Simulation summary

Calculations on an O vacancy (charge +1; the missing O was bonded to 1 In, 1 Ga and 1 Zn; nearest metals Zn at 1.9 Å, In at 2.1 Å, Ga at 2.1 Å, Ga at 3.1 Å and Zn at 3.7 Å) in amorphous InGaZnO4 of low density (4.75 g/cm³) with HSE06 on r²SCAN geometries (remark: not checked against measurements; a learned potential made the glass; this form is never the stable one in HSE06) yield a standard deviation of the full EPR spectrum due to In, Ga and H hyperfine splittings of 512.3 mT, an rms width of the whole ESR spectrum from In, Ga and H hyperfine coupling with the dominant nucleus omitted of 5.7 mT and a participation ratio P of the spin distribution (~170-atom cell, whole cell = 1) of 0.029.